ZnNa2SiSe4 [I-4], (100) slab, 16.6 Å film by r²SCAN (remark: doubtful: it includes the strain energy of another functional's geometry) => surface energy γ 0.30 J m⁻²
AlIn2AsSb2 [I-4m2], (100) slab, 8.8 Å film by HSE06 => surface energy γ 0.50 J m⁻²
SrKSb [P6_3/mmc], (10-10) slab, 10.0 Å film by rev-vdW-DF2 (remark: doubtful: it includes the strain energy of another functional's geometry) => surface energy γ 0.91 J m⁻²
Be2Re [P63/mmc], (10-10) surface, 11.3 Å film by GGA-PBEsol => surface energy γ 3.96 J m⁻²
Zr2Ir6B [Fm-3m], (111) surface, 18.6 Å film by GGA-PBEsol => surface energy γ 2.67 J m⁻²
D019 SnTi3, (10-10) slab, 5.1 Å film by rev-vdW-DF2 (remark: doubtful: it includes the strain energy of another functional's geometry) => surface energy γ 1.72 J m⁻²
PaCs2F7 [C2/c], (001) slab, 7.0 Å film by HISS (remark: doubtful: it includes the strain energy of another functional's geometry) => surface energy γ 0.14 J m⁻²
RuH [Fm-3m], (110) slab, 5.6 Å film by r²SCAN => surface energy γ 2.35 J m⁻²
MnKF4 [P2_1/c], (010) slab, 11.5 Å film by BEEF-vdW (remark: doubtful: it includes the strain energy of another functional's geometry) => surface energy γ 0.35 J m⁻²
MgBaO2 [Pnma], (001) slab, 18.0 Å film by GGA-PBEsol => surface energy γ 0.86 J m⁻²
Ti2Zr3N5 [I4/mmm], (110) slab, 8.9 Å film by r²SCAN => surface energy γ 1.46 J m⁻²
HfTe2Cl2 [C2/m], (001) slab, 12.9 Å film by r²SCAN (remark: doubtful: it includes the strain energy of another functional's geometry) => surface energy γ -0.04 J m⁻²